Ag5 In4 Sn1 (space group Cm) | PET-OMat-S (machine-learned potential) (remark: doubtful: it relaxed to a cell whose proportions differ from the given one's by over 8%; without LO-TO splitting) | highest zone-center phonon 145 cm-1
Al1 N2 Y1 (space group I4_1/amd) | DFT-PBE (remark: without LO-TO splitting) | highest zone-center phonon 631 cm-1
Hf1 Te2 (space group P-3m1), uniaxial [1-100] strain of -4.5%, laterally clamped | optB88-vdW (remark: without LO-TO splitting) | highest zone-center phonon 180 cm-1
B1 CdSe | DFT-PBE (remark: without LO-TO splitting) | highest zone-center phonon 81 cm-1 [expt.: CdSe (P63mc): zone-centre TO phonon = 20.6 meV (300 K)]